Computed values

r2SCAN+rVV10 with HSE06 band edges predicts that a ZrTe2(0001) contact to Bi2O2S(021) (remark: this method failed a lab check: a barrier's change between two metals on one substrate) has a ΦBn of 0.75 eV. r2SCAN with HSE06 band edges predicts that an Au3In/InGaAs2(110) Schottky contact (remark: this method failed its lab check) has a ΦBn of 0.16 eV. r2SCAN+rVV10 with HSE06 band edges predicts that a Fe3Al2Si4(010) contact to CsPbF3(100) (remark: this method failed a lab check: a barrier's change between two metals on one substrate) has a ΦBn of 1.96 eV. r2SCAN+rVV10 with HSE06 band edges gives Fm-3m Cu(100) on Pbca PdSe2(001) (remark: this method failed a lab check: a barrier's change between two metals on one substrate) a ΦBn of 0.26 eV. r2SCAN with hybrid band edges predicts that amorphous Ti1O1.71N0.19 on 4H-SiC (remark: a learned potential made the glass; this method failed a lab check: barrier for electrons) has a conduction band discontinuity (barrier for electrons) of -0.496 eV. r2SCAN with HSE06 band edges predicts that a Ca/InAlAs2(001) Schottky contact (remark: this method failed a lab check: a barrier's change between two contacts on one III–V crystal; this method failed a lab check: a barrier's change between two nitrides or other such compounds on Si or Ge) has a ΦBn of 0.09 eV and a ΦBp of 1.27 eV. r2SCAN+rVV10 with HSE06 band edges predicts that Pm-3n W(111) on R-3m KTbS2(0001) (remark: this method failed a lab check: a barrier's change between two metals on one substrate; 4f levels left out) has a ΦBn of 2.83 eV and a ΦBp of 0.32 eV. r2SCAN+rVV10 with HSE06 band edges gives the 1L-Bi2Te3/TiN(100) interface (remark: this method failed a lab check: a barrier's change between two contacts, against spectra) a ΦBn of -1.112 eV and a ΦBp of 1.55 eV. r2SCAN with hybrid band edges gives a film of Sc0.7Ta0.3O1.8 on GaN (remark: a learned potential made the glass; this method failed a lab check: barrier for electrons) a conduction band discontinuity (barrier for electrons) of 1.283 eV. r2SCAN+rVV10 with HSE06 band edges predicts that a Hf3Ge2(100) contact to orthorhombic CsPbBr3(010) (remark: this method failed a lab check: a barrier's change between two metals on one substrate) has a ΦBn of 0.71 eV. r2SCAN+rVV10 with HSE06 band edges predicts that the 1L-BiOCl/Ta2Se interface (remark: this method failed a lab check: a barrier's change between two contacts, against spectra) has a ΦBn of -0.378 eV. r2SCAN+rVV10 with HSE06 band edges predicts that the 1L-Bi2Se3/Rh(100) interface (remark: the sheet didn't stay whole; this method failed a lab check: a barrier's change between two contacts, against spectra) has a ΦBn of -0.63 eV. r2SCAN+rVV10 with HSE06 band edges predicts that a ZrH2(101) contact to Pb2ZrTiO6(110) [perovskite (100)] (remark: this method failed a lab check: a barrier's change between two metals on one substrate) has a ΦBn of 0.01 eV and a ΦBp of 3.10 eV. r2SCAN+rVV10 with HSE06 band edges predicts that Rh(001) on LiTaO3(11−20) (lithium niobate structure) has a ΦBn of 1.92 eV. r2SCAN with hybrid band edges predicts that amorphous SrO on GaP (remark: a learned potential made the glass; this method failed its lab check) has a conduction band discontinuity (barrier for electrons) of 0.543 eV. r2SCAN+rVV10 with HSE06 band edges predicts that a ZrIr3(100) contact to PbS(100) (remark: this method failed a lab check: a barrier's change between two metals on one substrate) has a ΦBn of 0.11 eV.